| Compound | Space group | System | Functional | Result |
|---|---|---|---|---|
| LaCo5 | Imma | (010) surface, ending in Co over 2 Co and, on the other side, ending in LaCo over Co | DFT-r2SCAN | average surface formation energy 1.56 J/m2; mean direction-averaged surface stress (tensile positive) 1.5 N/m |
| (110)-oriented SnCd2SiAs4 surface | I-4 | terminated by CdSiAs2 over As and, on the other side, terminated by As over CdSn | r2SCAN+rVV10 | average surface formation energy 0.73 J/m2; mean direction-averaged surface stress (tensile positive) 0.8 N/m |
| (001)-oriented Zn3MgS4 surface | Pm | terminated by ZnS over ZnS and ZnS and, on the other side, terminated by MgS over ZnS | DFT-r2SCAN | average surface formation energy 0.56 J/m2; filled surface-state level above Ev 0.18 eV; mean direction-averaged surface stress (tensile positive) 0.1 N/m |
| (001)-oriented Ta2Ti2Cu3O12 surface | C2/m | terminated by 2 O over O and, on the other side, terminated by 2 O over Cu2Ti2O2 | DFT-r2SCAN | average surface formation energy 1.20 J/m2; filled surface-state level above Ev 0.19 eV; onset of empty surface states below the bulk CB edge 0.29 eV; mean direction-averaged surface stress (tensile positive) 1.8 N/m |
| (100)-oriented Fe8V4Tb surface | I4/mmm | terminated by V over Fe and, on the other side, terminated by TbV2Fe2 over V | DFT-r2SCAN | average surface formation energy 2.31 J/m2; mean direction-averaged surface stress (tensile positive) 0.1 N/m |
| (0001)-oriented Au2La surface | P6/mmm | terminated by 2 Au over La and, on the other side, terminated by La over 2 Au | DFT-r2SCAN | average surface formation energy 0.99 J/m2; mean direction-averaged surface stress (tensile positive) -0.2 N/m |
| (10-10)-oriented Sn5GaMn6Zr surface | P-6m2 | terminated by ZrMn2Sn2 over GaSn and, on the other side, terminated by 2 Sn over 4 Mn | DFT-r2SCAN | average surface formation energy 1.04 J/m2; mean direction-averaged surface stress (tensile positive) 1.3 N/m |
| (111)-oriented B20 manganese monosilicide surface | P2_13 | terminated by Mn over 3 Si and, on the other side, terminated by Si over 3 Mn | DFT-r2SCAN | average surface formation energy 2.07 J/m2; mean direction-averaged surface stress (tensile positive) 0.6 N/m |
| (0001)-oriented Sc5Si3 surface | P6_3/mcm | terminated by Sc3Si3 over 2 Sc and, on the other side, terminated by 2 Sc over Sc3Si3 | DFT-r2SCAN | average surface formation energy 1.45 J/m2; mean direction-averaged surface stress (tensile positive) 0.2 N/m |
| (101)-oriented AlGaCu2Te4 surface | I-42m | terminated by half a plane of Ga over Te | r2SCAN+rVV10 | average surface formation energy 0.69 J/m2; onset of empty surface states below the bulk CB edge 0.41 eV; mean direction-averaged surface stress (tensile positive) 0.8 N/m |
| Y5Rh2In4 | Pbam | (010) surface, ending in In over Y and, on the other side, ending in Y over In | DFT-r2SCAN | average surface formation energy 1.19 J/m2; mean direction-averaged surface stress (tensile positive) 0.8 N/m |
| (10-10)-oriented Al2Fe7 surface | P-3m1 | terminated by 3 Fe over Fe2Al and, on the other side, terminated by Fe2Al over Fe2Al | DFT-r2SCAN | average surface formation energy 2.49 J/m2; mean direction-averaged surface stress (tensile positive) 1.0 N/m |
| Ca4Ni4Ge3 | Cmcm | (001) surface, ending in Ca over Ni and, on the other side, ending in CaGe over Ca | DFT-r2SCAN | average surface formation energy 1.01 J/m2; mean direction-averaged surface stress (tensile positive) 1.2 N/m |
| (111)-oriented Al16Ir7Sc6 surface | Fm-3m | terminated by 3 Sc over 3 Al and, on the other side, terminated by 3 Al over Ir4Al2 | DFT-r2SCAN | average surface formation energy 1.71 J/m2; mean direction-averaged surface stress (tensile positive) 2.3 N/m |
| (001)-oriented In8IrSr2 surface | P4/mmm | terminated by SrIn over 2 In and, on the other side, terminated by 2 In over SrIn | DFT-r2SCAN | average surface formation energy 0.57 J/m2; mean direction-averaged surface stress (tensile positive) 1.0 N/m |
| (10-11)-oriented Al3Ta5C surface | P6_3/mcm | terminated by half a plane of TaAl over TaAl and TaAl and, on the other side, terminated by half a plane of TaAl over Ta2C | DFT-r2SCAN | average surface formation energy 2.71 J/m2; mean direction-averaged surface stress (tensile positive) 2.4 N/m |
| (101)-oriented IrSr3Ba surface | P2_1 | terminated by half a plane of Sr over Sr and, on the other side, terminated by half a plane of Sr over Sr and Sr | r2SCAN+rVV10 | average surface formation energy 0.52 J/m2; mean direction-averaged surface stress (tensile positive) 0.1 N/m |
| (102)-oriented Ga4CuRhSc2 surface | Amm2 | terminated by Sc over 2 Ga and, on the other side, terminated by Sc over Ga | DFT-r2SCAN | average surface formation energy 1.52 J/m2; mean direction-averaged surface stress (tensile positive) 1.5 N/m |
| Ba2BiIr3O12 | C2/m | (001) surface, ending in O over Ir and, on the other side, ending in Ba over 2 O | DFT-r2SCAN | average surface formation energy 0.78 J/m2; mean direction-averaged surface stress (tensile positive) -1.7 N/m |
| (10-10)-oriented AgMgY surface | P-62m | terminated by Mg over Ag and, on the other side, terminated by AgMgY over Mg | DFT-r2SCAN | average surface formation energy 1.10 J/m2; mean direction-averaged surface stress (tensile positive) 0.5 N/m |
| (10-11)-oriented In3Bi3S8 surface | R-3m | terminated by Bi over In and, on the other side, terminated by In over 4 S | r2SCAN+rVV10 | average surface formation energy 0.33 J/m2; mean direction-averaged surface stress (tensile positive) 0.6 N/m |
| TaWTe4 | Cm | (100) surface, ending in Te over Te and W and, on the other side, ending in Te over Te and Ta | r2SCAN+rVV10 | average surface formation energy 0.21 J/m2; E_cleav 26.8 meV Å⁻²; mean direction-averaged surface stress (tensile positive) 0.7 N/m |
| (101)-oriented ThCr2Si2-type Pd2LaAs2 surface | - | terminated by La over Pd and, on the other side, terminated by Pd over As | DFT-r2SCAN | average surface formation energy 1.00 J/m2; mean direction-averaged surface stress (tensile positive) 1.3 N/m |
| La2MgZn4Ga3 | P-4m2 | (001) surface, ending in half a plane of Zn over La and, on the other side, ending in half a plane of Zn over MgGa | DFT-r2SCAN | average surface formation energy 1.19 J/m2; mean direction-averaged surface stress (tensile positive) 0.3 N/m |
| CuTi2S4 | R-3m | (10-11) surface, ending in 2 S over Ti and, on the other side, ending in Cu over 2 S | DFT-r2SCAN | average surface formation energy 0.76 J/m2; mean direction-averaged surface stress (tensile positive) 0.0 N/m |
| (110)-oriented Sn13Ni4Ca7 surface | P4/m | terminated by Ca3Sn over Sn and, on the other side, terminated by Sn over Ni | DFT-r2SCAN | average surface formation energy 0.80 J/m2; mean direction-averaged surface stress (tensile positive) 0.7 N/m |
| (0001)-oriented Ni9Mg2Ca surface | R-3m | terminated by Ni over Mg and, on the other side, terminated by Mg over 3 Ni | DFT-r2SCAN | average surface formation energy 1.88 J/m2; mean direction-averaged surface stress (tensile positive) 1.2 N/m |
| AlB2-type ZrB2 | P6/mmm | (0001) surface, ending in Zr over 2 B and, on the other side, ending in 2 B over Zr | DFT-r2SCAN | average surface formation energy 4.10 J/m2; mean direction-averaged surface stress (tensile positive) 0.9 N/m |
| (101)-oriented AuLa2 surface | Pnma | terminated by half a plane of La over La and, on the other side, terminated by half a plane of La over Au | DFT-r2SCAN | average surface formation energy 0.96 J/m2; mean direction-averaged surface stress (tensile positive) 1.1 N/m |
| (001)-oriented InZn5Sc2 surface | Amm2 | terminated by 2 Zn over Sc | DFT-r2SCAN | average surface formation energy 1.10 J/m2; mean direction-averaged surface stress (tensile positive) 1.3 N/m |
| (031)-oriented Pt5Ba8 surface | Amm2 | terminated by half a plane of Ba over Pt and Ba and, on the other side, terminated by half a plane of Ba over Ba and Ba | DFT-r2SCAN | average surface formation energy 0.48 J/m2; mean direction-averaged surface stress (tensile positive) 0.1 N/m |
| (111)-oriented IrInBa2O6 surface | Fm-3m | terminated by BaO3 over Ir and, on the other side, terminated by In over BaO3 | DFT-r2SCAN | average surface formation energy 1.05 J/m2; mean direction-averaged surface stress (tensile positive) 1.0 N/m |